Computed values

C20H10ClN5OS [P-1] was studied in r2SCAN+rVV10, where its electrons per atom (filled shells, N 2p) equals 3.4, its band centre from the valence band top (filled shells, N 2p) equals -4.44 eV, its electrons per atom (filled shells, S 3p) equals 3.7, its band centre from the valence band top (filled shells, S 3p) equals -3.43 eV, its electrons per atom (filled shells, Cl 3p) equals 5.1 and its band centre from the valence band top (filled shells, Cl 3p) equals -3.34 eV.